Calculated properties

Compound & Symmetry & Case & Functional & Remark & Result & experimental value \\
\hline
SrInGaO4 & Imma & - & DFT (PBEsol) & - & directional harmonic mean hole mass ⟨1/mh*⟩⁻¹ 2.266 m0; Hill-averaged shear modulus GH 30.77 GPa; Hill-averaged Young's modulus 85.65 GPa; highest phonon frequency at q = 0 for the cell used in the calculation 627.1 1/cm; enthalpy of mixing ΔH_mix from the Fd3̄m end members SrIn₂O₄ and SrGa₂O₄ 6.956 meV per atom; Poisson's ratio (Voigt–Reuss–Hill average) 0.392 & - \\
FeLa₂Ru₃ & R3̄m, No. 166 & neutral La-on-Fe antisite, supercell of 24 atoms & DFT (PBEsol) & - & near-Fermi-level density of states (DOS, window half-width ≈ 0.4 eV) 1.160 states/eV per atom; spin polarisation of the electronic states near the Fermi level -13.76 %; net magnetic moment of the simulation cell (spin only) 6.811 μB; maximum spin magnetic moment on a single atom 2.206 μB & - \\
BaSe₂Zn & P4₂/m, No. 84 & (101) face, thickness t = 4.3 Å & HSE06 hybrid DFT & - & conduction band minimum below the vacuum level 2.6 eV & - \\
La5Ga4Al & P4/mmm & - & HSE06 hybrid DFT & - & near-Fermi-level density of states (DOS, window half-width ≈ 0.4 eV) 0.368 states/eV per atom & - \\
Ag₂Pd₅Zr & I4/mmm, No. 139 & (100) face, thickness t = 4.0 Å & r2SCAN meta-GGA & doubtful & near-Fermi-level density of states (DOS, window half-width ≈ 0.2 eV) 0.333 states/eV per atom & - \\
tricalcium dinitride & P3̄m1, No. 164 & - & PET-MAD-S 1.6 (machine-learned potential) & - & E_form -0.9 eV atom⁻¹ & Ca3N2 (pseudo-hexagonal): formation enthalpy = -105 kcal/mol, or -0.9106 eV/atom (298 K) \\
GaSn2Sb & I-42d & - & MACE-MPA-0 (machine-learned potential) & - & volume 33 A^3/atom & - \\
Ga₂Hg₃I₃InTe₃ & P31m, No. 157 & - & MACE-MPA-0+D3(BJ) (machine-learned potential) & - & volume 34 A^3/atom & - \\
La3Zn2Sn2 & Immm & (010) surface, 9.0 Å film & HSE06 hybrid DFT & doubtful: it includes the strain energy of another functional's geometry & surface energy per unit area 1.1 J/m² & - \\
K3Ag2F7 & Ccce & Zn substituting for Ag, 1 in 4 & DFT (PBEsol) & - & near-Fermi-level density of states (DOS, window half-width ≈ 0.4 eV) 0.236 states/eV per atom & - \\
ordered TiRhAs₀.₇₅P₀.₂₅ & P4̄3m, No. 215 & - & DFT (PBEsol) & doubtful & εs 26 & - \\
GaPtS & P2₁, No. 4 & (100) face, thickness t = 11.0 Å & r²SCAN+SOC & - & IP 5.2 eV & - \\
Ir₂MgRhY₃Zn₂ & Amm2, No. 38 & (010) face, thickness t = 6.2 Å & HSE06 hybrid DFT & - & workfunction 3.2 eV & - \\
Pt₃RhRu₄ & P4mm, No. 99 & (110) face, thickness t = 3.8 Å & r2SCAN meta-GGA & - & surface energy per unit area 2.6 J/m² & - \\
2H-carborundum & P6₃mc, No. 186 & - & DD-RSH-CAM & - & calculated largest spacing between adjacent energy levels near the Fermi level 3.441 eV; calculated energy gap between occupied and unoccupied states 3.441 eV & band gap = 3.3 eV (2H) \\
O₁₀SrV₄ & P1̄, No. 2 & Pd-for-vanadium substitution (site 2 of 4), 1/8 substitution & r2SCAN meta-GGA & - & net magnetic moment of the simulation cell (spin only) 3 μB; maximum spin magnetic moment on a single atom 0.635 μB & - \\
Bi₂GeRh₃ & Cm, No. 8 & Pb-for-Bi substitution, 1/12 substitution & r2SCAN meta-GGA & - & near-Fermi-level density of states (DOS, window half-width ≈ 0.4 eV) 0.505 states/eV per atom & - \\
Al₉CaY₂ & R3̄m, No. 166 & Lu-for-Y substitution, 1/8 substitution & HSE12 & - & near-Fermi-level density of states (DOS, window half-width ≈ 0.4 eV) 0.339 states/eV per atom & - \\
RbLi2InCl6 & R-3 & - & mBEEF & - & calculated minimum vertical band gap 4.808 eV & - \\
PdSn₂Zr₆ & P31m, No. 157 & - & mBEEF & - & near-Fermi-level density of states (DOS, window half-width ≈ 0.4 eV) 0.963 states/eV per atom & - \\
SnSeTe & C2/m & (110) surface, 7.6 Å film & HSE06 hybrid DFT & - & workfunction 5.0 eV & - \\
La₃Mg₄Sc & P4/mmm, No. 123 & neutral La-on-Mg antisite (9-fold site), 32-atom cell, chemical potentials of the pure elements & r2SCAN meta-GGA & - & E_f 0.5 eV & - \\
Fe2CoAl4 & I4/mmm & neutral Co vacancy, 28-atom cell & r2SCAN meta-GGA & doubtful: the average over energy may be far from the value at the Fermi level itself, and can even change the other way & near-Fermi-level density of states (DOS, window half-width ≈ 0.4 eV) 0.670 states/eV per atom & - \\
Sc3Ru3BP2 & P-62m & - & r2SCAN meta-GGA & - & near-Fermi-level density of states (DOS, window half-width ≈ 0.2 eV) 0.204 states/eV per atom & - \\
ordered Mg₀.₂₅Zn₀.₇₅S & P3m1, No. 156 & Br-for-S substitution (site 7 of 8), 1/24 substitution & r2SCAN meta-GGA & - & a 3.866 Å; c-axis lattice parameter 25.50 Å; average distance from the dopant site to its 4 nearest neighbors 2.694 Å; atomic volume change ΔΩ/Ω0 1.568 % & - \\
AlIrMgZr & F4̄3m, No. 216 & Ga-for-Al substitution, x_Ga = 12.5% & r2SCAN meta-GGA & - & calculated largest spacing between adjacent energy levels near the Fermi level 1.127 eV; calculated energy gap between occupied and unoccupied states 1.127 eV & - \\
F₄HgNa₂ & C2/m, No. 12 & - & HSE06 hybrid DFT & - & calculated minimum vertical band gap 4.530 eV & - \\
ordered In₂.₅Al₀.₅N₂As & P3m1, No. 156 & neutral As-site vacancy (next to 4 In), supercell of 36 atoms & r²SCAN+D4 & - & near-Fermi-level density of states (DOS, window half-width ≈ 0.4 eV) 0.129 states/eV per atom & - \\
dititanium carbide & Fd3̄m, No. 227 & Ge-for-Ti substitution, 1/32 substitution & DFT (PBEsol) & - & energy of substitution 2.6 eV & - \\
Ni₅RuTa₂ & Cmmm, No. 65 & - & r2SCAN meta-GGA & - & Debye temperature (elastic) 442.4 K & - \\
HfK₂O₆Po & Fm3̄m, No. 225 & - & DD-r²SCANH & - & calculated energy gap between occupied and unoccupied states 2.901 eV & - \\
BiLaO₃ & Pnma, No. 62 & - & DFT (PBEsol) & without LO-TO splitting & highest optical phonon frequency at Γ 527 1/cm & - \\